Computed values

silicon(IV) selenide (SiSe2) (space group I4/mcm), point defect As_{Se}, growth conditions giving the lowest defect formation energy | r²SCAN+rVV10 with HSE06 band edges | formation energy with the Fermi level at midgap 1.12 eV
As1 Ba1 F1 Mg1 (space group P4/nmm), point defect v_{Ba}, growth conditions giving the lowest defect formation energy | r²SCAN with HSE06 band edges (remark: further charges may be stable) | formation energy in the -2 charge state with the Fermi level at the valence band maximum 4.50 eV
As1 Sb1 Se2 Te1 (space group R3m), point defect F_{Te}, growth conditions giving the lowest defect formation energy | r²SCAN+rVV10 with HSE06 band edges (remark: further charges may be stable) | formation energy in the +1 charge state with the Fermi level at the valence band maximum 0.96 eV | formation energy in the -1 charge state with the Fermi level at the valence band maximum 1.92 eV
Al2 Mg9 Sr1 (space group I41/amd), (101) surface plane, terminated by a half-occupied layer of Al, with 2 Mg beneath | DFT (r2SCAN) | Al surface-atom displacement along the outward normal, referenced to the slab center -0.09 Å
monoclinic CaGe2O5, point defect Li_{Ca} | r²SCAN with HSE06 band edges (remark: further charges may be stable) | spectral width of the emission at room temperature (e⁻ capture, initial q = 0) 0.70 eV
Ag1 Sb3 Zr5 (space group P63/mcm), (0001) surface plane, Zr2Ag-terminated, with Zr3Sb3 beneath | DFT (r2SCAN) | E_vac − EF 3.18 eV
Al3 Ca2 Pd1 (space group P63/mmc), (10-11) surface plane, terminated by a half-occupied layer of Pd, with Al beneath | DFT (r2SCAN) | E_vac − EF 3.06 eV
Y4CrOS6 (space group Pmn21), (010) surface, ending in 2 S over Y and YO, from the bulk band edges | DFT (r2SCAN) | ionization potential (IP) 4.57 eV
P3 Sc1 Sr3 (space group P21/c), point defect Sc_{Sr}, Wyckoff 4e, x = 0.31, y = 0.74, z = 0.79 | r²SCAN+rVV10 with HSE06 band edges (remark: further charges may be stable) | (+/0) level relative to the valence band maximum 1.84 eV | (+/0) level's depth below the conduction band minimum 0.51 eV
Ba1 N8 O1 Si6 (space group Imm2), point defect O_{N}, 4c site at fractional coordinates (0.23, 0, 0.44), growth optimized for forming this defect | r²SCAN with HSE06 band edges | formation energy in the +1 charge state with the Fermi level at the valence band maximum -2.67 eV | formation energy in the -1 charge state with the Fermi level at the valence band maximum 6.68 eV
Au1 Br1 S2 (space group C2221) | r²SCAN+rVV10 | area-normalized exfoliation energy 14.3 meV Å⁻² | E_exfol/atom 63 meV/atom | E_exf (lower-energy stacking) 16.4 meV Å⁻²
1:1 nickel phyllosilicate (Ni3Si2O5(OH)4) (space group P31m) | r²SCAN+U+rVV10 | area-normalized exfoliation energy 38.1 meV Å⁻² | E_exfol/atom 51 meV/atom | exfoliation energy of the unrelaxed monolayer 47.1 meV Å⁻² | vacuum level shift ΔE_vac across the layer 3.66 eV | net moment μ_net of the free-standing layer 6 μB per formula unit